When a Zn atom (bonded to 3 O; to 4 O without the defect; 2.43 Å from the defect) at an O vacancy holding two H (charge +2; as one H on metal and a hydroxyl; the missing O was bonded to 4 Zn; nearest metals Zn at 1.9 Å, Zn at 2.0 Å, Zn at 2.4 Å, Zn at 2.7 Å and Zn at 3.5 Å) in amorphous oxide of Ga and Zn in the atomic ratio 1:5 is calculated with r2SCAN (remark: such values missed their lab check; a learned potential made the glass), the ⁶⁷Zn NMR quadrupolar coupling parameter C_Q is 45.6 MHz and the quadrupole asymmetry parameter η is 0.61.

When a Zn atom (bonded to 4 O; 3.73 Å from the defect) at an O vacancy holding one H (charge -1; as H on metal; the missing O was bonded to 1 In and 3 Zn; nearest metals Zn at 1.8 Å, Zn at 2.0 Å, Zn at 2.2 Å, In at 2.7 Å and Zn at 3.0 Å) in amorphous In-Zn oxide (In:Zn = 1:5) is calculated with LAK on r²SCAN geometries (remark: such values missed their lab check; a learned potential made the glass; it may ionize in a larger cell; metals trap two of the electrons, and in HSE06 such forms are almost never as stable as charge +1; includes a lasting rearrangement of the glass), the ⁶⁷Zn NMR quadrupolar coupling parameter C_Q is -24.4 MHz.